| Crystal | Case | Functional | Remark | Vertical level above valence band of amorphous Si3N4 (charge -1 to 0) [eV] | Relaxation energy after the vertical transition (charge -1 to 0) [eV] | Mass-weighted displacement ΔQ between the charge states (0/-1) [amu^½ Å] |
|---|---|---|---|---|---|---|
| interstitial Cu near the interface of SiO2 on Si3N4 | 0.5 Å into the amorphous SiO2 from interface 2, bonded to 2 N + 2 O at charge +2, bonded to 1 N + 1 O + 2 Si at charge -1 | HSE06 | one site in one model; a metastable level; not converged with the cell's size; this method missed its lab check; includes rebonding | 1.30 | 1.57 | 11.3 |